Task: estimate the GGA-PBEsol result for PtAg in P-6m2.
Answer: density of electronic states g(E) within roughly 0.2 eV on either side of the Fermi level 0.389 states/eV per atom and ⟨vF⟩ 8.704 10⁵ m/s

Task: estimate the LAK result for ordered Sn₀.₅Ge₀.₅ in Fm3̄m, #225.
Answer: density of electronic states g(E) within roughly 0.2 eV on either side of the Fermi level 0.551 states/eV per atom and ⟨vF⟩ 12.98 10⁵ m/s

Task: estimate the revTPSS result for Nb₂CSi in R3̄m, #166.
Answer: density of electronic states g(E) within roughly 0.2 eV on either side of the Fermi level 0.646 states/eV per atom and ⟨vF⟩ 4.458 10⁵ m/s

Q: What does r²SCAN give for VNb2GeSi5 in I4mm (at 9 GPa)?
A: The density of electronic states g(E) within roughly 0.2 eV on either side of the Fermi level is 0.311 states/eV per atom.

Task: estimate the GGA-PBEsol result for A15 V₃Sn.
Answer: density of electronic states g(E) within roughly 0.2 eV on either side of the Fermi level 1.510 states/eV per atom

Task: estimate the r²SCAN result for La₂TiFeO₆ in P4/mmm, #123.
Answer: density of electronic states g(E) within roughly 0.2 eV on either side of the Fermi level 0.228 states/eV per atom, spin polarization near the Fermi level -99.60 % and maximum local spin moment 3.832 μB

Q: What does LDA give for GaAlNAs in P3m1?
A: The density of electronic states g(E) within roughly 0.2 eV on either side of the Fermi level is 0.136 states/eV per atom.

Q: What does r²SCAN give for D022 NbPd₃ ((100) biaxial strain, ε = -1.2%)?
A: The density of electronic states g(E) within roughly 0.2 eV on either side of the Fermi level is 0.450 states/eV per atom, the ⟨vF⟩ is 4.761 10⁵ m/s, the energy difference ΔE with respect to the unstrained lattice is 3.620 meV per atom and the mean biaxial stress (tension positive) is -3.189 GPa.

Q: What does GGA-PBE give for NiAgRu₂ in P4mm, #99 (at the lattice parameters of NiAgCu₂)?
A: The density of electronic states g(E) within roughly 0.2 eV on either side of the Fermi level is 1.141 states/eV per atom, the ⟨vF⟩ is 3.149 10⁵ m/s, the Drude ħω_p (rms average over x, y and z) is 5.758 eV, the basal-plane Drude plasma energy ħω_p is 6.267 eV, the c-axis Drude plasma frequency is 4.574 eV and the ⟨ρλ⟩ (orientational average) is 5.985 10⁻¹⁶ Ω m².

Q: What does LDA give for Pb2SrIrO6 in Fm-3m (at 6 GPa)?
A: The density of electronic states g(E) within roughly 0.2 eV on either side of the Fermi level is 0.522 states/eV per atom.

Task: estimate the GGA-PBEsol result for copper indium oxide (CuInO₂) in P4mm, #99 (at a pressure of 3 GPa).
Answer: density of electronic states g(E) within roughly 0.2 eV on either side of the Fermi level 0.308 states/eV per atom and ⟨vF⟩ 5.490 10⁵ m/s

Q: What does GGA-PBE give for WReSe₂Te₂ in P6̄m2, #187?
A: The density of electronic states g(E) within roughly 0.2 eV on either side of the Fermi level is 0.500 states/eV per atom.